crystal; symmetry; case; functional; remark; result
TiSi2; Cmcm, no. 63; F interstitial defect, other low-energy F position, 1 Si + 2 Ti coordination, distance to nearest ideal Si site 1.18 Å; DFT (r2SCAN); not checked against measurements; energy relative to the most stable r2SCAN site (F with 1 Si and 2 Ti neighbors) excluding zero-point energy 0.02 eV
zinc-blende AlP; F-43m, no. 216; Ge atom occupying an Al lattice site, best-case growth conditions for incorporation, μ_Ge = -0.05 eV and μ_Al = -1.49 eV with the elemental standard states as zero; r2SCAN with HSE06 band edges; not checked against measurements; "energy of formation for net charge +1 with the electron chemical potential at the VBM -1.23 eV; energy of formation for net charge -1 with the electron chemical potential at the VBM 3.58 eV; formation energy with the Fermi level at midgap -0.09 eV"
gas-phase oxidative addition Ru(cymene) + SiH2Cl2 → RuH(SiHCl2)(cymene); -; cymene: p-cymene; ωB97X-V; -; Hirshfeld charge of Ru in the first reactant 0.19 e
gaseous SiCl3(NCO)⁻; -; doublet, anion of: trichloro(isocyanato)silane; ωB97X-D3(BJ); -; maximum Cl-Si-N angle 103 deg